With transition-state theory on HSE06//r²SCAN+rVV10, we obtain for Au adatom on monolayer WS$_2$, biaxial tensile strain ε = 1.5%, single-adatom limit (remark: the same calculation in r2SCAN+rVV10 missed its lab check on barriers; the prefactor is assumed, and may be tenfold off) a hopping rate per path in the easiest direction at 25 °C of 2e+11 s⁻¹.

Calculations on a single Pd atom adsorbed on monolayer 1T-ZrS$_2$ with transition-state theory on r²SCAN+rVV10 (remark: this method missed its lab check on barriers) yield a hopping rate per path in the easiest direction at 25 °C of 0.38 s⁻¹, a hopping rate per path in the easiest direction at 100 °C of 150 s⁻¹, a hopping rate per path in the easiest direction at 250 °C of 130000 s⁻¹ and a hopping rate per path in the easiest direction at 400 °C of 5.8e+06 s⁻¹.

Calculations on an individual platinum atom adsorbed on the (111) surface of silver under an equibiaxial compressive strain of 3% with transition-state theory on RPBE with r²SCAN+rVV10's prefactor (remark: not checked against measurements; only a scale, as the barrier is under 3 kT) yield a hopping rate per path in the easiest direction at 25 °C of 2.2e+11 s⁻¹, a hopping rate per path in the easiest direction at 100 °C of 3.2e+11 s⁻¹, a hopping rate per path in the easiest direction at 250 °C of 4.8e+11 s⁻¹ and a hopping rate per path in the easiest direction at 400 °C of 6.1e+11 s⁻¹.

With transition-state theory on r²SCAN+rVV10, we obtain for a single Ag adatom on monolayer h-BN under 3% of biaxial tension (remark: this method missed its lab check on barriers; the prefactor is assumed, and may be tenfold off; only a scale, as the barrier is under 3 kT) a hopping rate per path in the easiest direction at 25 °C of 5.7e+12 s⁻¹, a hopping rate per path in the easiest direction at 100 °C of 7.3e+12 s⁻¹, a hopping rate per path in the easiest direction at 250 °C of 1e+13 s⁻¹ and a hopping rate per path in the easiest direction at 400 °C of 1.4e+13 s⁻¹.

Calculations on Cr/Au(111) (single adatom) with transition-state theory on RPBE with r²SCAN+rVV10's prefactor (remark: the same calculation in r2SCAN+rVV10 missed its lab check on barriers; only a scale, as the barrier is under 3 kT) yield a hopping rate per path in the easiest direction at 25 °C of 3.7e+11 s⁻¹, a hopping rate per path in the easiest direction at 100 °C of 5.3e+11 s⁻¹, a hopping rate per path in the easiest direction at 250 °C of 7.9e+11 s⁻¹ and a hopping rate per path in the easiest direction at 400 °C of 9.9e+11 s⁻¹.

Calculations on an individual titanium atom adsorbed on the (0001) surface of ruthenium under an equibiaxial compressive strain of 3% with transition-state theory on PBEsol with r²SCAN+rVV10's prefactor (remark: not checked against measurements) yield a hopping rate per path in the easiest direction at 25 °C of 2.7e+06 s⁻¹, a hopping rate per path in the easiest direction at 100 °C of 4.6e+07 s⁻¹, a hopping rate per path in the easiest direction at 250 °C of 1.1e+09 s⁻¹ and a hopping rate per path in the easiest direction at 400 °C of 6.8e+09 s⁻¹.

With transition-state theory on r²SCAN+rVV10 with PBEsol's prefactor, we obtain for Cr/Rh(111) (single adatom) (remark: this method missed its lab check on barriers; functionals disagree on its spin; the slab's magnetism may be an artefact; only a scale, as the barrier is under 3 kT) a hopping rate per path in the easiest direction at 250 °C of 2.7e+11 s⁻¹ and a hopping rate per path in the easiest direction at 400 °C of 4.5e+11 s⁻¹.

With transition-state theory on PBEsol with r²SCAN+rVV10's prefactor, we obtain for Hf/Ir(100) (single adatom) (remark: the same calculation in r2SCAN+rVV10 missed its lab check on barriers) a hopping rate per path in the easiest direction at 25 °C of 6.2e-10 s⁻¹, a hopping rate per path in the easiest direction at 100 °C of 1.3e-05 s⁻¹, a hopping rate per path in the easiest direction at 250 °C of 1.1 s⁻¹ and a hopping rate per path in the easiest direction at 400 °C of 610 s⁻¹.

Calculations on Ag/Cu(110) (single adatom) with transition-state theory on r²SCAN+rVV10 (remark: this method missed its lab check on barriers) yield a hopping rate per path in the easiest direction at 25 °C of 3e+07 s⁻¹, a hopping rate per path in the easiest direction at 100 °C of 2.7e+08 s⁻¹, a hopping rate per path in the easiest direction at 250 °C of 3.3e+09 s⁻¹ and a hopping rate per path in the easiest direction at 400 °C of 1.3e+10 s⁻¹.

Calculations on an isolated Ru adatom on W(110) whose top layer contains Cr at a fraction of 1/4 with transition-state theory on r²SCAN+rVV10 with PBEsol's prefactor (remark: not checked against measurements; the slab's magnetism may be an artefact; the added element's arrangement is assumed) yield a hopping rate per path in the easiest direction at 25 °C of 0.0057 s⁻¹, a hopping rate per path in the easiest direction at 100 °C of 4.7 s⁻¹, a hopping rate per path in the easiest direction at 250 °C of 9900 s⁻¹ and a hopping rate per path in the easiest direction at 400 °C of 690000 s⁻¹.

Calculations on Os/Hf(0001) (single adatom) with transition-state theory on r²SCAN+rVV10 with PBEsol's prefactor (remark: this method missed its lab check on barriers; the program warned about an electronic state; the slab's magnetism may be an artefact) yield a hopping rate per path in the easiest direction at 25 °C of 2.5e+08 s⁻¹, a hopping rate per path in the easiest direction at 100 °C of 1.7e+09 s⁻¹, a hopping rate per path in the easiest direction at 250 °C of 1.4e+10 s⁻¹ and a hopping rate per path in the easiest direction at 400 °C of 4.7e+10 s⁻¹.

With transition-state theory on r²SCAN+rVV10 with rev-vdW-DF2's prefactor, we obtain for an isolated Re adatom on the bare RuAl(110) surface (remark: this method missed its lab check on barriers; the slab's magnetism may be an artefact) a hopping rate per path in the easiest direction at 25 °C of 7.2e-14 s⁻¹, a hopping rate per path in the easiest direction at 100 °C of 9.7e-09 s⁻¹, a hopping rate per path in the easiest direction at 250 °C of 0.0068 s⁻¹ and a hopping rate per path in the easiest direction at 400 °C of 12 s⁻¹.

Calculations on an individual Ta adatom on Ni(111) at +1.5% (tensile) in-plane biaxial strain with transition-state theory on RPBE (remark: not checked against measurements) yield a hopping rate per path in the easiest direction at 25 °C of 2.2e+10 s⁻¹ and a hopping rate per path in the easiest direction at 100 °C of 5.6e+10 s⁻¹.

Calculations on a single Pt adatom on Ti(0001) under 3% of biaxial compression with transition-state theory on PBEsol (remark: not checked against measurements; probably depends on the cell's size; the program warned about an electronic state; the clean slab's structure differs between functionals) yield a hopping rate per path in the easiest direction at 25 °C of 5.2e+07 s⁻¹, a hopping rate per path in the easiest direction at 100 °C of 4.3e+08 s⁻¹, a hopping rate per path in the easiest direction at 250 °C of 4.8e+09 s⁻¹ and a hopping rate per path in the easiest direction at 400 °C of 1.8e+10 s⁻¹.

With transition-state theory on RPBE with r²SCAN+rVV10's prefactor, we obtain for one Na atom adsorbed on the (111) face of TiN terminated by NH in place of every atom of the next N plane (remark: the same calculation in r2SCAN+rVV10 missed its lab check on barriers; an idealized termination) a hopping rate per path in the easiest direction at 25 °C of 3.7e+08 s⁻¹, a hopping rate per path in the easiest direction at 100 °C of 2.5e+09 s⁻¹, a hopping rate per path in the easiest direction at 250 °C of 2.3e+10 s⁻¹ and a hopping rate per path in the easiest direction at 400 °C of 7.9e+10 s⁻¹.

Calculations on a single W adatom on Al(111) with W in a quarter of its top layer with transition-state theory on RPBE (remark: not checked against measurements; the adatom is partly embedded, or the surface buckles under it; the added element's arrangement is assumed; the prefactor is assumed, and may be tenfold off) yield a hopping rate per path in the easiest direction at 25 °C of 2.6e-24 s⁻¹, a hopping rate per path in the easiest direction at 100 °C of 6.7e-17 s⁻¹, a hopping rate per path in the easiest direction at 250 °C of 2e-08 s⁻¹ and a hopping rate per path in the easiest direction at 400 °C of 0.0011 s⁻¹.